Cs2PtAu2(CN)6 (space group C2/m, no. 12); r2SCAN; density: 4.19 g/cm³; energy above competing phases: 310 meV/atom; cohesive energy: 5.07 eV/atom